First-principles data

| compound | symmetry | system | theory | remark | result | measured |
|---|---|---|---|---|---|---|
| Co1 Cu3 Ni1 | R3m, #160 | (112̄0) slab, 6.2 Å film | HISS | doubtful: it includes the strain energy of another functional's geometry | surface energy σ 1.25 J/m2 | - |
| Sn12GeSiO16 | P3m1 | neutral Sn vacancy (site 3 of 4), 30-atom cell | DFT-PBEsol | - | calculated largest energy gap near the Fermi level 1.291 eV; calculated E_LUMO − E_HOMO 0.000 eV | - |
| antiperovskite Mn₄N | Pm3̄m, #221 | - | BEEF-vdW | - | net magnetization 2.16 μB/atom | saturation moment per atom 0.228 μB (ε, 77 K, magnetic measurement) |
| Mg6AuBi2 | P-62m | neutral Mg-on-Bi antisite, 27-atom cell, from the pure elements | mBEEF | doubtful: it includes the strain energy of another functional's geometry | formation energy 1.42 eV | - |
| In4Ga3As2Sb5 | P1 | neutral As-on-Ga antisite (next to 6 Sb), 28-atom cell, from the pure elements | PET-OMAD-S (machine-learned potential) | - | formation energy 0.11 eV | - |
| CdHg2ZnS4 | P3m1 | (11-20) surface, 10.1 Å film | HSEsol | - | calculated band-gap energy 1.94 eV | - |
| Mo1 Se2 Te2 V1 | P3m1, #156 | - | PBEsol+DMFT | - | maximum long-time d-shell magnetic moment in the paramagnetic phase 0.704 Bohr magnetons; largest instantaneous d-shell magnetic moment 1.956 Bohr magnetons | - |
| Au1 In1 Sc1 | P6̄m2, #187 | - | MACE-MPA-0 (machine-learned potential) | without LO-TO splitting | highest phonon wavenumber at q = 0 (without LO–TO splitting) 181 cm^-1 | - |
| Rb2 Se4 Sn2 Sr1 | C2/m, #12 | I dopant on a Se site (I_Se) (7-fold site), 1 in 12 | DFT-PBEsol | - | calculated E_LUMO − E_HOMO 0.123 eV | - |
| wurtzite-stannite Cu₂CdGeS₄ | - | Hg dopant on a Cd site (Hg_Cd), 25% Hg | hybrid DFT (HSE06) | - | calculated largest energy gap near the Fermi level 1.565 eV; calculated E_LUMO − E_HOMO 1.565 eV | undoped Cu2CdGeS4 (wurtz-stannite, Pmn21): band gap 2.0 eV (300 K, average or recommended value) |
| Ba1 Ir4 Si4 | I4/m, #87 | Al dopant on a Si site (Al_Si), 1 in 12 | hybrid DFT (HSE06) | - | substitution energy E_sub 0.10 eV | - |
| Ti3NbMn4 | Pmmm | W substituting for Ti (14-fold site), 1 in 12 | r²SCAN+SOC | - | substitution energy E_sub -0.18 eV | - |
| Mo1 S4 V1 | - | neutral vanadium-on-Mo antisite in a sheet, 36-atom cell | WC | - | density of states within about 0.4 eV of the Fermi energy 0.570 states/eV per atom | - |
| Ta2NbWRu2 | Cmmm | (100) surface, 4.4 Å film | WC | - | density of states within about 0.2 eV of the Fermi energy 0.857 states/eV per atom | - |
| Pd1 Pt1 | P6̄m2, #187 | (112̄0) slab, 6.8 Å film | HSE12 | doubtful | density of states within about 0.2 eV of the Fermi energy 0.751 states/eV per atom | - |
| Ni1 Sc1 Sn1 | P6̄2m, #189 | (101̄0) slab, 6.2 Å film | PBEsol+DMFT | - | maximum long-time d-shell magnetic moment in the paramagnetic phase 0.037 Bohr magnetons; largest instantaneous d-shell magnetic moment 0.977 Bohr magnetons; quasiparticle mass renormalisation 1.083 | - |
| Mg3Hf3Zr | P63/m | (0001) surface, 4.9 Å film | N12 | - | vacuum work function 3.62 eV | - |
| Cr1 V5 | P6₃/mmc, #194 | - | SevenNet-0 (machine-learned potential) | - | elastic stiffness constant C44 16.83 GPa; polycrystalline Poisson's ratio ν (Hill average) 0.426; polycrystalline longitudinal elastic wave velocity vl 6.311 km/s; polycrystalline transverse sound velocity 2.268 km/s; elastic-constant Debye temperature TD 322.8 K | - |
| Co8 Fe4 Ge1 Si3 | Pm3̄m, #221 | - | DFT-PBEsol | - | net magnetization 1.30 μB/atom | - |
| Mn1 O6 Y2 Zn1 | C2/m, #12 | - | hybrid DFT (HSE06) | - | calculated largest energy gap near the Fermi level 3.550 eV; calculated E_LUMO − E_HOMO 3.550 eV; largest on-site spin moment 2.729 Bohr magnetons | - |
| Cd1 Mg1 Te6 Zn4 | P1, #1 | neutral interstitial H (Hᵢ), 36-atom cell, from the pure elements | r²SCAN+D3(BJ)-ATM | doubtful: it includes the strain energy of another functional's geometry | formation energy 2.14 eV | - |
| F3 In1 Tl1 | C2/m, #12 | (110) slab, 8.4 Å film | HISS | - | electron affinity χ 2.65 eV | - |
| Rb4IrO4 | I4/m | (100) surface, 16.3 Å film | DFT (r2SCAN) | not the ground state | net magnetization 0.33 μB/atom | - |
| Co1 Ga1 Pt1 Ti1 | I4̄m2, #119 | (100) slab, 3.9 Å film | DFT-PBEsol | - | surface energy σ 2.19 J/m2 | - |
| SnGe13 | R3m | neutral Ge vacancy (site 13 of 13), 42-atom cell | DFT (LDA) | - | cell spin magnetic moment 0.000 Bohr magnetons; largest on-site spin moment 0.000 Bohr magnetons | - |
| Ba3 Cu4 Sb4 | C2/m, #12 | - | WC | - | density of states within about 0.4 eV of the Fermi energy 0.239 states/eV per atom | - |
| Hf1 La1 Pt2 Sc1 | I4̄m2, #119 | Zr dopant on a Hf site (Zr_Hf), 20% Zr | vdW-DF3-opt1 | - | density of states within about 0.4 eV of the Fermi energy 0.828 states/eV per atom | - |
| CdI2-type HfTe₂ | - | Ta dopant on a Hf site (Ta_Hf), 1 in 9 | SOGGA | doubtful: it includes the strain energy of another functional's geometry | substitution energy E_sub 1.50 eV | - |
| N3 W1 Y1 | Cmcm, #63 | (001) slab, 9.0 Å film | hybrid DFT (HSE06) | - | ionization potential (IP) 7.08 eV | - |
| As2 Ba1 O8 Se1 | C2/m, #12 | - | hybrid DFT (HSE06) | - | calculated band-gap energy 3.46 eV | - |
| Al8 Ni1 Zr2 | P4/mmm, #123 | neutral Zr interstitial (Zrᵢ), 44-atom cell, from the pure elements | DFT-PBEsol | - | formation energy -0.05 eV | - |
| Ba1 Pd1 Sn1 | P2₁3, #198 | neutral interstitial H (Hᵢ), 24-atom cell, from the pure elements | DFT-PBEsol | - | formation energy -0.20 eV | - |